Calculated properties

Q: What does transition-state theory on rev-vdW-DF2//r2SCAN+rVV10 give for the reaction [C5HF6O2]* + MoO2Cl2 → Cl* + [C5HF6O2]MoO2Cl at a full inhibitor layer of hexafluoroacetylacetone (enol) (bound by Hhfac + NH2* → C5HO2F6* + NH3; 1.7 per nm²), less one molecule per cell, on a-Si₃N₄ with an areal density of 4.3 per nm² for NH₂ and 4.3 per nm² for NH (A = 1.16 nm², P = 10 Pa) (remark: not checked against measurements; its edge-sharing tetrahedra may be unusually reactive; one patch of a glass that a learned potential made; the slab has a lower form; with estimated vibrations)?
A: The log10 of the rate constant from the adsorbed state in s⁻¹ at 400 °C is -4.3.

Q: What does transition-state theory on ωB97M-V//r2SCAN+rVV10 give for the reaction [C2F3O2]* + HfCl4 → Cl* + [C2F3O2]HfCl3 at a full inhibitor layer of CF3COOH (bound by CF3COOH + OH* → C2O2F3* + H2O; 3.4 per nm²) on a-SiO₂ with an OH site density of 4.1 sites/nm² (A = 1.45 nm², P = 10 Pa) (remark: not checked against measurements; an unconfirmed saddle; one patch of a glass that a learned potential made; the slab has a lower form; with estimated vibrations)?
A: The log10 of the rate constant from the adsorbed state in s⁻¹ at 250 °C is 0.1.